- Co(O2)F4 [P-1]: r²SCAN+U+rVV10 g(EF) 0.19 per eV per atom
- orthorhombic LiH2F3 [Pnma]: r²SCAN+rVV10 mh* (DOS) 8.1 m0, NV (300 K) 5.8e+20 cm^-3, VB1–VB2 splitting 0.00 eV
- Na2HfSnSe4 [P2/m]: r²SCAN+rVV10 onset of interband transitions 1.30 eV, solar absorptance αs (opaque) 68 %, light transmittance τv of a 10 nm layer 47 %, hyperbolic bandwidth 0.00 eV, mean imaginary part of the interband dielectric function from 800 to 2500 nm 0.56
- Ba5AlRu2O11 [Pnma]: r2SCAN meta-GGA theoretical smallest valence-to-conduction band separation at the same k-point 0.66 eV
- cubic La3Ag3Bi4 [I-43d]: HSE06 hybrid DFT theoretical smallest valence-to-conduction band separation at the same k-point 0.92 eV, theoretical Eg^SOC 0.47 eV, theoretical minimum vertical band gap in the presence of SOC 0.68 eV
- C2H6N3O4PS [Cc]: r²SCAN+rVV10 Vzz at the P nucleus -2.83 ×10²¹ V/m², η of the EFG at P 0.88, Vzz at the S nucleus 18.3 ×10²¹ V/m², η of the EFG at S 0.70, absolute value of the nuclear quadrupole coupling constant of sulfur 30.7 MHz, highest-frequency S NQR line 16.6 MHz
- orthorhombic Mn5Ru3 [Cmmm]: r2SCAN meta-GGA real part of the dielectric function at 633 nm 3.8, imaginary permittivity ε″ at 633 nm 35
- tetragonal TaCo2Al5 [I4/mmm]: r2SCAN meta-GGA density of states at the Fermi level with spin-orbit coupling 0.14 per eV per atom, atomization energy per atom with SOC 4.77 eV atom⁻¹
- tetragonal Ti2Mo2Ni [I4/mmm]: r2SCAN meta-GGA Ti 3d electron count per atom (filled states) 2.8, Ti 3d-band center vs. EF (occupied states) -2.11 eV, Mo 4d electron count per atom (filled states) 5.3, Mo 4d-band center vs. EF (occupied states) -2.49 eV, Ni 3d electron count per atom (filled states) 8.8, Ni 3d-band center vs. EF (occupied states) -2.51 eV
- tetragonal AuZnAl4 [P4/mmm]: r2SCAN meta-GGA formation energy per atom -0.24 eV atom⁻¹
- orthorhombic CsPbCl5 [Immm]: r2SCAN meta-GGA r2SCAN Eg w/o SOC 1.37 eV
- monoclinic nickel tungsten oxide [P2_1/c]: r²SCAN+U C44 151 GPa, C55 96.4 GPa, C66 148 GPa, C15 19.5 GPa, C25 -35.9 GPa, C35 -6.1 GPa
- tetragonal CaLa2Sn [P4/mmm]: r2SCAN meta-GGA reflectance at a wavelength of 450 nm 46 %, reflectance at a wavelength of 550 nm 50 %, reflectance at a wavelength of 633 nm 54 %, reflectance at a wavelength of 650 nm 55 %
- orthorhombic Hf2NbC3 [Immm]: r2SCAN meta-GGA C11 538 GPa, C12 117 GPa, C13 149 GPa, C22 578 GPa, C23 117 GPa, C33 537 GPa
- triclinic AuSb2H4F16 [P-1]: HSE06 hybrid DFT theoretical bandgap energy 3.20 eV
- cubic Li4Cu3AcF12 [Im-3]: HSE06 hybrid DFT theoretical bandgap energy 0.00 eV
- orthorhombic ScPt2 [Pnma]: r2SCAN meta-GGA Sc 3d electron count per atom (filled states) 1.8, Sc 3d-band center vs. EF (occupied states) -3.12 eV, Pt 5d electron count per atom (filled states) 9.0, Pt 5d-band center vs. EF (occupied states) -3.46 eV
- tetragonal ZrRhIn2 [I4/mmm]: r2SCAN meta-GGA ωp 3.41 eV, rms electron group velocity at EF 3.62 ×10⁵ m/s, ρλ 17.6 ×10⁻¹⁶ Ω m², minimum unscreened plasma frequency 3.36 eV, largest principal plasma frequency 3.53 eV, product of bulk resistivity and mean free path (ρ0λ) along the optimal axis 16.9 ×10⁻¹⁶ Ω m²
- HfZr5N5 [C2/m]: r2SCAN meta-GGA C46 0.6 GPa
- NaGaPo2 [I4/mcm]: r²SCAN+rVV10 average volume per atom 30.5 Å3/atom
- monoclinic Fr2La6N2Te7 [C2/m]: r²SCAN+rVV10 Te 5s electron count per atom (filled states) 1.7, mean energy of the filled tellurium 5s states measured from the valence band edge -9.71 eV, Te 5p electron count per atom (filled states) 4.7, mean energy of the filled tellurium 5p states measured from the valence band edge -1.26 eV
- K2Np2PuSe6 [C2/m]: r²SCAN+rVV10 magnetic moment 1.09 μB/atom
- stage-1 LiC6: r2SCAN meta-GGA ωp 5.89 eV, rms electron group velocity at EF 8.58 ×10⁵ m/s, ρλ 12.7 ×10⁻¹⁶ Ω m², minimum unscreened plasma frequency 2.79 eV, largest principal plasma frequency 6.94 eV, product of bulk resistivity and mean free path (ρ0λ) along the optimal axis 9.47 ×10⁻¹⁶ Ω m²; vs lab value: plasma energy 5.5 eV (in the basal plane, optical reflectance)
- triclinic SrSb2F12 [P-1]: r²SCAN+SOC valence-band spin splitting Δv 0.00 meV, linear-in-k valence-band spin-splitting parameter 0.00 eV Å, conduction-band spin splitting 0.00 meV, coefficient α of the linear-in-k spin splitting in the conduction band 0.00 eV Å